Calculated properties

vdW-DF2 predicts that TiTaSi [I4/mmm] has a density of states within about 0.4 eV of the Fermi level of 0.666 states/eV per atom.
HSE06 gives hexagonal Laves phase MoBe2 a density of states within about 0.4 eV of the Fermi level of 0.218 states/eV per atom.